Simulation summary

Q: What does DFT (PBEsol) give for Ti₃V₂Ge₃ (space group P6₃/mcm)?
A: The modulus of rigidity is 70 GPa and the Young modulus is 183 GPa.

Task: estimate the r2SCAN+D4 result for platinum disulphide (space group R3̄m).
Answer: E_form -0.4 eV atom⁻¹
Experimentally, PtS2 (P-3m1) has a formation enthalpy of -26.4 kcal/mol (298 K).

Task: estimate the r2SCAN, of the electrons alone, at long wavelengths result for Li11ZrAs5 (space group Cm).
Answer: birefringence 0.154 and refractive index 2.771

Q: What does r2SCAN+rVV10 give for In2GeS (space group I-42d)?
A: The volume is 27 Å³/atom.

Q: What does r2SCAN+rVV10 give for Cs2HgAsI6 (space group Fm-3m)?
A: The E_form is -0.9 eV atom⁻¹.

Q: What does HSE06 hybrid DFT give for CsTaSBr4 (space group C2) (wavelength: 589)?
A: The HSE06 refractive index at 589 nm is 2.06 and the double refraction at 589 nm calculated from HSE06 hybrid-functional bands is 0.086.

Q: What does Meep, on r2SCAN+rVV10 with the gap of HSE06 give for Sc2GeO5 (space group C2/c)?
A: The WGP extinction ratio at 193 nm is 1.5 dB and the pass-axis transmittance of the wire grid at 193 nm is 89 %.

Q: What does r2SCAN meta-GGA give for the (112) surface of Ag2Au2In (space group C2/c)?
A: The surface energy is 0.8 J/m².

Task: estimate the r2SCAN+rVV10 result for the (110) surface of MgCd3S4 (space group Pmn21).
Answer: surface energy 0.6 J/m²

Q: What does r2SCAN+rVV10 give for Ni₂MnTe₃ (space group P2₁/m) (remark: the magnetic order is undecided)?
A: The maximum local magnetic moment is 3.79 Bohr magnetons, the J_s is 0.22 T, the abs((N_↑ − N_↓)/(N_↑ + N_↓)) at E_F is 34 % and the lowest energy among non-FM spin configurations, referenced to FM is 0.0 meV per magnetic atom.

Q: What does Boltzmann equation in r2SCAN, with Th's mass set to 91.2 give for Th₃WN₆ (space group Cmc2₁) (temperature: 300, mass of: Th, mass: 91.2)?
A: The share of κ_lat due to interband phonon tunnelling at 300 K (r2SCAN, Boltzmann equation, mass substitution on one element) is 6.00 %, the four-phonon contribution to the total scattering rate of heat-carrying phonons at 300 K with one element's mass modified (BTE, r2SCAN) is 4.0 %, the Λ_50 at 300 K (phonon BTE, r2SCAN, mass of one element changed) is 61.5 nm, the a-axis lattice thermal conductivity κ_lat at 300 K with mass substitution on one element (r2SCAN, phonon BTE) is 5.46 W/m-K, the phonon thermal conductivity along the b axis at T = 300 K from r²SCAN Boltzmann transport calculations with the mass of one atomic species modified is 4.06 W/m-K and the c-axis lattice thermal conductivity at 300 K from the Boltzmann transport equation in r2SCAN with the atomic mass of one element altered is 6.63 W/m-K.

Q: What does Boltzmann equation in r2SCAN+U give for NaFeO2 (space group P41212) (remark: without scattering by spins)?
A: The lattice thermal conductivity anisotropy κ_max/κ_min at 300 K (r2SCAN+U) is 1.5, the lattice thermal conductivity κ_l along the lowest-conductivity direction, calculated with r²SCAN+U at 300 K is 3.33 W/m-K and the κ_l,avg (300 K, phonon BTE, r2SCAN+U) is 3.88 W/m-K.

Q: What does Boltzmann equation in r2SCAN, with S's mass set to 79 give for LiLuTeS (space group P3m1) (temperature: 300, mass of: S, mass: 79.0)?
A: The share of κ_lat due to interband phonon tunnelling at 300 K (r2SCAN, Boltzmann equation, mass substitution on one element) is 0.58 %, the four-phonon contribution to the total scattering rate of heat-carrying phonons at 300 K with one element's mass modified (BTE, r2SCAN) is 10.7 %, the Λ_50 at 300 K (phonon BTE, r2SCAN, mass of one element changed) is 59.6 nm, the a-axis lattice thermal conductivity κ_lat at 300 K with mass substitution on one element (r2SCAN, phonon BTE) is 9.13 W/m-K, the phonon thermal conductivity along the b axis at T = 300 K from r²SCAN Boltzmann transport calculations with the mass of one atomic species modified is 9.13 W/m-K and the c-axis lattice thermal conductivity at 300 K from the Boltzmann transport equation in r2SCAN with the atomic mass of one element altered is 4.41 W/m-K.

Task: estimate the r2SCAN+rVV10 result for Sr₂Mn₂Sb₂O (space group P6₃/mmc).
Answer: net spin moment 0.0 μB per atom

Task: estimate the r2SCAN+rVV10 result for YGeTe3 (space group R-3).
Answer: modulus of rigidity 15 GPa and Young modulus 38 GPa

Q: What does r2SCAN meta-GGA give for Sr₇In₃N₂ (space group Cmmm)?
A: The width of the hyperbolic energy window is 0.00 eV, the CIELAB chroma is 2, the CIELAB lightness is 69.8, the redness (a*) is -2, the CIE b* is 2 and the smallest eigenvalue of the plasma frequency tensor is 1.77 eV.

Task: estimate the r2SCAN+rVV10, with independent particles result for NdRh6Sb4 (space group P-6m2).
Answer: imaginary refractive index k of the film at 193 nm 1.95 and 193 nm refractive index (RI) of the film 1.93

Task: estimate the r2SCAN meta-GGA result for CaHgO₂ (space group R3̄m).
Answer: lattice thermal conductivity along the most conductive direction at 300 K (BTE, r2SCAN) 21.53 W/m-K

Task: estimate the time-dependent r2SCAN result for Y4MgIr (space group F-43m).
Answer: main EELS peak energy (TDDFT) 12.8 eV

Task: estimate the Boltzmann equation in r2SCAN result for Sc2CS (space group R-3m) (remark: without scattering by electrons).
Answer: max/min LTC anisotropy at 300 K (DFT-r2SCAN + BTE) 1.22, lowest principal lattice thermal conductivity at 300 K from the phonon Boltzmann equation with r2SCAN force constants 15.49 W/m-K and r2SCAN direction-averaged lattice thermal conductivity κ_L at 300 K 17.72 W/m-K

Task: estimate the r2SCAN meta-GGA result for ordered CuIn₀.₅Al₀.₅Se₀.₅S₁.₅ (space group P1).
Answer: volume 21 Å³/atom

Q: What does r2SCAN meta-GGA give for Mg₂Pt₂Ga (space group C2/c)?
A: The rms Fermi velocity is 6.90 10⁵ m/s, the plasma frequency for light polarized along a is 3.25 eV, the intraband plasma frequency for b-axis polarisation is 3.10 eV and the unscreened plasma frequency along c is 5.29 eV.

Q: What does r2SCAN meta-GGA give for SrCa₂Si₂As₄ (space group C2/c)?
A: The volume is 25 Å³/atom.

Q: What does r2SCAN meta-GGA give for Ag₂ZnIn₂S₅ (space group C222₁) (temperature: 300)?
A: The lattice thermal conductivity along the most conductive direction at 300 K (BTE, r2SCAN) is 1.10 W/m-K, the isotropic average of the lattice thermal conductivity tensor at 300 K without isotopic disorder (phonon Boltzmann equation, r2SCAN meta-GGA) is 1.03 W/m-K, the four-phonon contribution to the total scattering rate of heat-carrying phonons at 300 K (BTE, r2SCAN) is 31.0 %, the cutoff MFP giving half of the total lattice thermal conductivity at 300 K by the BTE with the r2SCAN meta-GGA is 33.0 nm, the κ_ph,a (300 K, r2SCAN BTE) is 1.05 W/m-K and the lattice thermal conductivity along the b axis at 300 K (BTE, r2SCAN) is 0.93 W/m-K.

Q: What does Eliashberg theory (on r2SCAN's linear response, with PBEsol's spin-orbit correction) give for Y₃ThP₄ (space group Cmmm)?
A: The Sommerfeld constant from r2SCAN with any spin-orbit coupling correction included is 4.78 mJ/(mol K²), the anisotropic Eliashberg T_c (r2SCAN, with any spin-orbit correction) is 0.0 K, the λ_ep is 0.18, the T_c (isotropic Migdal–Eliashberg) is 0.0 K, the λ × mean-squared phonon energy from r2SCAN (SOC correction included, if any) is 128 meV² and the logarithmic average phonon frequency ω_log in r2SCAN, including any spin-orbit correction is 22.6 meV.

Task: estimate the Boltzmann equation in r2SCAN result for Sc₂GeS (space group I4₁/amd) (temperature: 300) (remark: without scattering by electrons; metallic, and in good metals electrons carry most of the heat; the lattice part leaves out scattering by electrons, so may be too high).
Answer: average lattice thermal conductivity at 300 K from the Boltzmann transport equation with r2SCAN 20.28 W/m-K, κ_lat along the lowest-conductivity axis (T = 300 K, r²SCAN) 16.77 W/m-K and κ_ph anisotropy (most conductive over least conductive direction) at T = 300 K in r2SCAN 1.31

Q: What does r2SCAN meta-GGA give for Sc₃RhC₄ (space group C2/m)?
A: The E_form is -0.6 eV atom⁻¹.

Task: estimate the r2SCAN+D4 result for Hf₃Te₂ (space group I4/mmm).
Answer: incompressibility 50 GPa

Task: estimate the r2SCAN meta-GGA result for ScHf₃Zr₂ (202̄1) (space group P6̄2m).
Answer: WF 3.4 eV

Q: What does r2SCAN meta-GGA give for Sc₇Ge₂Te₂ (001) (space group Imm2)?
A: The surface energy is 1.0 J/m².

Task: estimate the r2SCAN+rVV10 result for Zn7Al (space group P-6m2).
Answer: net spin moment 0.0 μB per atom

Q: What does r2SCAN meta-GGA give for the (10-11) surface of LuCu4In (space group P63mc)?
A: The surface energy is 1.6 J/m².